{"compound": "rhombohedral InBP2", "space_group": "#160", "system": "ε = +2.4% along [1-100], all other strain components zero", "method": "rMS-RPBEl", "calculated min. direct gap [eV]": 0.422}